Simulation summary

PBEsol predicts that rhombohedral Ca3Al2Te6 (R3) ((0001)-plane biaxial strain: -1%) (remark: doubtful) has a static εr of 12.6.